We ran PBEsol on HSE06 geometries on tungsten at an interstitial site (W_i) in AsGa (charge +3, spin 3/2, about Td symmetry, nucleus: W with 4 Ga at 2.69 to 2.70 Å and 6 As at 2.80 to 2.81 Å, part of the defect and with the most spin) (remark: transition-metal guests' couplings missed their lab check; much of the isotropic part may be the PAW potential's error; the PAW potential made test molecules' isotropic parts too large; the orbital term is left out, and may be large; the isotropic part lacks core polarization) and found that its isotropic component of the ¹⁸³W hyperfine interaction is -34.0 MHz. We ran r2SCAN+rVV10 on rescaled r2SCAN geometries on one chlorine atom captured by a single vacancy in Ti (No. 194) (Cl in 5-fold Ti coordination) (remark: not checked against measurements) and found that its interstitial Cl–vacancy binding energy without zero-point correction (positive = attractive) is 1.16 eV and its zero-point-corrected vacancy binding energy E_bind of interstitial Cl (ZPE from r2SCAN, positive when binding is favorable) is 1.17 eV. When a Ga atom (bonded to 4 O at 1.83 to 1.88 Å) in non-crystalline In-Ga oxide of metal composition In:Ga = 1:2 (sample 8, generated by quenching, no defect introduced) is calculated with r2SCAN meta-GGA (remark: such values missed their lab check; a learned potential made the glass), the ⁷¹Ga quadrupole coupling constant (C_Q) is -12.1 MHz and the EFG asymmetry parameter η is 0.70. When AbA BcB-stacked Janus bilayer WSSe (Se-W-S/S-W-Se) (layers pressed together at 4 GPa, registry given from bottom to top, anions as capital letters) is calculated with rev-vdW-DF2 (remark: not checked against measurements), the electrostatic potential step Δφ across the slab (vacuum above minus below) is -127.4 mV, the interlayer shear frequency ω_S in the rigid-layer model is 25.3 cm^-1, the rigid-layer breathing mode frequency is 44.6 cm^-1, the energy separation of the two uppermost valence bands at the K point is 140 meV and the V_top − V_bottom (mean electrostatic potential at each layer's atoms) is -126.4 mV. When CH3N(CH3)CH2CH2N* → CH3N(CH2)CH2CH2N* + H* on the Al-terminated Ni2Al3(10-11) surface is calculated with rev-vdW-DF2 (remark: this method missed its lab check), the transition-state energy relative to the adsorbed reactant is 1.38 eV. We ran r2SCAN meta-GGA on an O atom (bonded to 3 In; 3.56 Å from the defect) at an O vacancy with one H 2.1 Å away (charge -1; as H on metal; the missing O was bonded to 2 Ga and 1 Zn; the metals nearest to the vacant site are Ga at 1.6 Å, Zn at 1.9 Å, Ga at 1.9 Å, Ga at 2.7 Å and Zn at 3.4 Å) in a-InGaZnO (In:Ga:Zn = 2:1:1) (remark: such values missed their lab check; a learned potential made the glass; it may ionize in a larger cell; metals trap two of the electrons, and in HSE06 such forms are almost never as stable as charge +1) and found that its ¹⁷O QCC (C_Q) is 3.79 MHz and its EFG asymmetry parameter η is 0.06. When a C atom (in a molecule with no bond to the surface; bonded to 3 H and C; one of 3 alike) of intact adsorbed dicobalt hexacarbonyl tert-butylacetylene on OH-terminated α-cristobalite SiO2(101) bearing 4.9 single Si–OH groups per square nanometer (adsorbate coverage of 0.61 per nm²) is calculated with r2SCAN+rVV10, the C-H bond distance is 1.09 Å, the r(C-C) is 1.54 Å and the height relative to the topmost heavy atom of the surface before adsorption is 2.2 Å. When the first transition state in the aqueous oxidation of the Si-Si bond of Si(OH)3-Si(OH)3 (a cluster model of silicon) by peracetic acid (3 further explicit waters, etchant at 1 mol/L, multistep oxidation; at this point: Si-O forms) is calculated with ωB97M-V/SMD//B3LYP-D4, the Wiberg bond order between the central Si and the leaving Si is 0.80, the IAO partial charge of the central Si is 1.42 e, the q_IAO(leaving Si) is 1.50 e and the WBI of the forming Si–O bond is 0.07. When α-Ga2O3 (R-3c) doped with Sn on 3.12% of the Ga sites (1.3×10²¹ cm⁻³) (periodic neutral impurities, r2SCAN lattice of the undoped host, spin-orbit coupling neglected) is calculated with HSE06 on r2SCAN geometries (remark: not checked against measurements), the electron Fermi energy (E_F − E_c) with the donors replaced by host atoms and their electrons compensated by jellium is 1.335 eV. We ran LAK on r2SCAN geometries on an In atom (bonded to 5 O; 3.28 Å from the defect) at an O vacancy (charge +2; the missing O was bonded to 2 In and 2 Zn; nearest metals Zn at 2.1 Å, Zn at 2.2 Å, In at 2.3 Å, In at 2.8 Å and In at 3.3 Å) in non-crystalline In-Zn oxide of metal composition In:Zn = 1:1 (remark: such values missed their lab check, which had only other elements; a learned potential made the glass) and found that its ¹¹⁵In NMR quadrupolar coupling parameter C_Q is 305 MHz. When the recoil ejection of Mo from the surface of monolayer of MoS2, then modified (S replaced by F: 1.4 per nm²) (kick along the outward normal to the Mo atom, which has 5 Mo-S and 1 Mo-F bonds to the surface and lies 1.58 Å below the highest atom, 1.40 nm² cell at 0 K, one trajectory after a recoil of 17.59 eV) is calculated with r2SCAN molecular dynamics, the normal component of the Mo kinetic energy after 9.12 fs is 14.07 eV, the normal component of the Mo kinetic energy after 20.53 fs is 8.14 eV, the normal component of the Mo kinetic energy after 34.86 fs is 6.25 eV, the normal component of the Mo kinetic energy after 47.66 fs is 5.93 eV, the normal component of the Mo kinetic energy after 63.47 fs is 5.50 eV and the normal component of the Mo kinetic energy after 77.3 fs is 4.81 eV. We ran r2SCAN on HSE06 geometries on the silicon–vacancy complex (Si_B–Va_N) in h-BN (No. 194) (at the measured lattice, charge -1, spin 1/2, about C2 symmetry, nucleus: B with 3 N at 1.40 to 1.44 Å, 4.13 Å from the atom with the most spin, mean of 2 alike) and found that its C_Q(¹¹B) is 3.81 MHz and its atomic spin population (Voronoi partitioning) is 0.007 electrons. When Ta(CH3)3Cl2 adsorbed on Si-terminated TaSi2(10-12) precovered with 6.5 CH3 per nm² (1.53 nm² cell) is calculated with r2SCAN+rVV10//rev-vdW-DF2 (remark: the same calculation in rev-vdW-DF2 missed its lab check on clean surfaces; the surface itself rearranges), the E_ads (negative if bound) is -0.58 eV. When a single In adatom on bare β-Mo2N(001) is calculated with rev-vdW-DF2 (remark: the same calculation in r2SCAN+rVV10 missed its lab check on metal adatoms), the adsorption energy relative to the free atom (negative = bound) is -2.934 eV. When the transition state in the aqueous cleavage of the Si-O bond of Si(CH2CH2CF3)(CH3)2-OSiH3 (a cluster model of a silylated oxide or low-k film) by H3PO4 (3 further explicit waters, etchant at 1 mol/L, direct path with no adduct; at this point: Si-O forms, Si-O breaks and 3 H transfers) is calculated with B3LYP-D4/C-PCM, the distance between the central Si and the leaving O is 1.900 Å, the imaginary-mode frequency ν_i (magnitude) is 516 cm^-1, the Si-O distance (forming bond) is 2.110 Å and the angle between the forming bond and the leaving-group bond is 179 °. When the reactant complex of the gas-phase ligand exchange BHCl2 + AlH3 → BH2Cl + AlH2Cl (singlet) is calculated with PW6B95-D3(BJ)//ωB97X-D3(BJ) (remark: not checked against measurements), the enthalpy change from the free reactants at 298 K is -86.8 kJ mol⁻¹. We ran r2SCAN+rVV10 on Pbca Hf0.5Zr0.5O2 doped with 3.12% Mg on the cation sublattice, with 1.56% charge-compensating plus 1.56% uncompensated vacancies on the O sublattice (fully relaxed, single Zr16Hf15MgO62 SQS) and found that its ECN(Mg) is 5.9, its mean bond length around Mg is 2.135 Å, its ECN(Hf) is 6.7, its mean bond length around Hf is 2.125 Å, its ECN(Zr) is 6.6 and its mean bond length around Zr is 2.144 Å. When tantalum at an interstitial site (Ta_i) in zircon (O4SiZr) is calculated with r2SCAN meta-GGA (remark: this charge state isn't settled), the net atomic charge of Ta from Bader analysis, defect charge state -2 is 0.83 e and the net atomic charge of Ta from Bader analysis, defect charge state -3 is 0.62 e. We ran HSE06 hybrid DFT on the magnesium–tungsten complex (Mg_Hf–W_Hf) in HfO4Zr (No. 7) (polar orthorhombic phase, Hf and Zr in alternate (001) planes, charge -2, spin 1, about C1 symmetry, nucleus: Zr with 7 O at 2.03 to 2.26 Å, 3.4 Å from the atom with the most spin) and found that its atomic spin population (Voronoi partitioning) is 0.006 electrons, its atomic s spin population ρ_s (PAW sphere) is 0.003 electrons and its atomic d spin population ρ_d (PAW sphere) is 0.004 electrons. When an ordered monolayer of the carboxylic acid C7H5F9O2 (R-COOH → RCOO* + H*, R = 1H,1H,2H,2H-perfluorohexyl, H* on a surface anion) on bare (001)-oriented monoclinic WO3 surface (3.69 molecules/nm², 2 per cell) is calculated with rev-vdW-DF2 (remark: protons moved, so the layer isn't quite the equation's product), the n(gauche) for the tail bonds is 0 per cell, the mean number of adsorbate–substrate bonds is 1 per molecule and the average O(molecule)–W(surface) bond distance is 2.23 Å. When adsorbed I* on the (100) facet of Cu (No. 225) (unreconstructed vicinal (9 -1 1) surface, steps along [011], terrace width 11.4 Å, one I per 7.6 Å of step length, I at a step site, bound to 2 step-edge and 2 terrace Cu atoms) is calculated with DFT (PBEsol) (remark: converged only to about 0.04 eV), the work function minus that of the bare surface is -0.11 eV. When P on O's site in wurtzite ZnO (P63mc) (net spin 1 μB at charge 0 and 0 μB at charge -1) is calculated with HSE06 hybrid DFT (remark: such barriers missed their lab check, and real ones can be far lower), the height of the crossing point above the initial-state minimum in the configuration coordinate diagram, electron capture at q = 0 is 0.01 eV, the electron capture barrier from Marcus theory (initial charge state 0) is 0.01 eV and the non-radiative hole-capture barrier by Marcus theory, starting from charge state -1 is 0.54 eV. We ran DFT (PBEsol) on an isolated [100] nanowire with a diameter of 1 nm, made of Ni (No. 225) (26 atoms per unit cell, T = 300 K, transport along the wire axis, projected onto atomic spheres) (remark: a lower magnetic state may have been missed) and found that its relative contribution of under-coordinated atoms to the ballistic conductance is 74.0 %. We ran DD-r2SCAN + one-dimensional multiphonon theory with HSE06 coupling on nickel incorporated on the aluminum sublattice (Ni_Al) in alpha-Al2O3 (No. 167) (total magnetization (μB): 1 for q = 0, 2 for q = -1) (remark: a lower electronic state was found; from an extrapolated curve; other routes probably dominate; such values missed their lab check badly, and real capture can be far faster) and found that its σ_p(T = 300 K) for direct multiphonon capture of a hole at a defect of charge -1 is 3.7e-20 cm². When an O atom (bonded to O, and to Hf of the surface) of intact adsorbed O3 on HfO2(-111) (monoclinic, fluorinated, F coverage 18.3 nm⁻²) (adsorbate coverage of 0.76 per nm²) is calculated with r2SCAN on r2SCAN+rVV10 geometries (remark: the surface is metastable, as it has a lower form), the ground-state Bader charge of O is -0.17 e. When N2 adsorbed on bare Al(111) (coverage 0.91 per nm², intact) is calculated with r2SCAN+rVV10, the adsorbate-induced work-function shift, Δφ is -0.02 eV. When the O-transfer step from adsorbed CH2C(O)CHC(O)O to the Pt(111) surface, CH2C(O)CHC(O)O* → CH2C(O)CHCO* + O* is calculated with rev-vdW-DF2 (remark: not checked against measurements), the reaction energy E_rxn, non-interacting separate adsorbates is 0.17 eV. We ran r2SCAN+rVV10 on an O3≡Si• dangling bond near the SiO2/Si(110) interface (4.3 Å into the amorphous SiO2 from interface 2, total charge 0, reaction: Si-H + H′2 → Si-H′ + HH′) (remark: one path at one site in one model; the same calculation in HSE06 missed its lab check) and found that its initial-state energy relative to the isolated neutral passivated site and gas-phase H2 is 0.10 eV, its ΔE_TS relative to a lone neutral passivated DB and H2 gas is 2.51 eV and its final-state energy minus the summed energies of the separate neutral passivated site and gas-phase H2 molecule is 0.02 eV. When an additional iridium atom in the amorphous Na2Si2O5 matrix (q = 0, average of the lowest-energy sites of the cells) is calculated with r2SCAN meta-GGA (remark: not checked against measurements; a learned potential made the glass), the E_sol (ref. bulk Ir) is 3.83 eV and the solution energy relative to a free Ir atom is -3.27 eV. We ran optB88-vdW//rev-vdW-DF2 on the reaction SiN(C(CH3)(NCH(CH3)2))(CH(CH3)2)* → iPr-amd* + Si* on Ni/Si-terminated NiSi(010) (axes b < a < c) (iPr-amd: N,N'-diisopropylacetamidinate) (remark: the same calculation in rev-vdW-DF2 missed its lab check; the surface itself rearranges) and found that its transition-state energy relative to the adsorbed reactant is 0.59 eV. We ran r2SCAN meta-GGA on a Ga atom (neighbours O at 1.86, 1.87, 1.87 and 1.88 Å; nearest metal Zn at 2.83 Å; 4.24 Å from the defect) at an O vacancy holding one H (charge 0; as H on metal; the missing O was bonded to 2 Ga and 1 Zn; nearest metals Zn at 1.7 Å, Ga at 1.8 Å, Ga at 2.2 Å, Zn at 3.8 Å and Zn at 3.8 Å) in non-crystalline Ga-Zn oxide of metal composition Ga:Zn = 2:1 (remark: not checked against measurements; a learned potential made the glass; the structure isn't a minimum in HSE06; it may ionize in a larger cell; this method's Ga and In couplings were 30 to 70% too small in two measured radicals; the isotropic part lacks core polarization; this form is never the stable one in HSE06) and found that its Fermi contact term of the ⁶⁹Ga nucleus is 142 MHz, its gallium-69 principal hyperfine value of least magnitude is 139 MHz, its intermediate-magnitude principal component of the gallium-69 hyperfine interaction is 139 MHz and its ⁶⁹Ga hyperfine tensor eigenvalue of greatest magnitude is 148 MHz. When an O atom (bonded to 3 Ga; 3.57 Å from the defect) at interstitial H (charge -1; as H on metal; nearest metals Ga at 1.6 Å, Ga at 2.3 Å, Ga at 2.4 Å, Ga at 2.8 Å and Ga at 3.0 Å) in non-crystalline In-Ga oxide of metal composition In:Ga = 1:5 is calculated with r2SCAN meta-GGA (remark: not checked against measurements; a learned potential made the glass; usually not the lowest form at this charge; without the cell's charged background, about 0.2 eV higher per unit of positive charge; with the core hole its sign may differ), the initial-state O 1s core-level binding energy shift relative to the O average in the defect-free film is 0.38 eV and the initial-state O 1s core-level shift (CLS) from the same atom's binding energy in the pristine structure is -0.07 eV.